Simulation summary

Compound	Space group	System	Method	Ionization energy [eV]
WB6O12	R-3	(02-21) face	r²SCAN	8.09